DFT results

We ran r²SCAN on O trapped at a vacancy of Ni in NiSi (Pnma) (remark: not checked against measurements) and found that its log₁₀ cv for 50% O trapping at 100 °C (cv in vacancies per host atom) is -29.4, its log₁₀ cv for 50% O trapping at 400 °C (cv in vacancies per host atom) is -16.3 and its log₁₀ cv for 50% O trapping at 800 °C (cv in vacancies per host atom) is -10.2. We ran r²SCAN+rVV10 on rescaled r²SCAN geometries on O bound to the C vacancy in TiC (No. 225) (remark: not checked against measurements) and found that its log₁₀ cv for 50% O trapping at 100 °C (cv in vacancies per host atom) is -57.7, its log₁₀ cv for 50% O trapping at 400 °C (cv in vacancies per host atom) is -31.7 and its log₁₀ cv for 50% O trapping at 800 °C (cv in vacancies per host atom) is -19.7.